Simulation summary

Task: estimate the a learned potential result for CaTb$_2$Mg$_2$Ni$_3$ (space group Cm).
Answer: relative energy of the lowest competing CSP structure (this crystal = 0, both MLIP-relaxed) -17 meV per atom

Q: What does a learned potential give for CsZr2Te3 (space group P-6m2)?
A: The relative energy of the lowest competing CSP structure (this crystal = 0, both MLIP-relaxed) is -31 meV per atom.